First-principles data

When an Ag interstitial defect in corundum-type gallium oxide (with the pure elements as reservoirs) is calculated with hybrid DFT (HSE06) (remark: a lower state may be missing; the guest may have taken a host atom's site; not checked against measurements), the E_f(q = +4, E_F = E_VBM) is -0.50 eV.

We ran r2SCAN+rVV10 with HSE06 band edges on O on the Te site in rhombohedral bismuth telluride (on the 6c site with 3 Bi + 2 Te neighbours at a mean 3.36 Å, in the growth that favours it most, with chemical potentials relative to the elements of -1.87 eV for O and 0 eV for Te) (remark: not checked against measurements) and found that its E_f(q = +2, E_F = E_VBM) is 1.72 eV, its E_f(q = 0, E_F = E_VBM) is 1.33 eV and its formation energy with the Fermi level at midgap is 1.33 eV.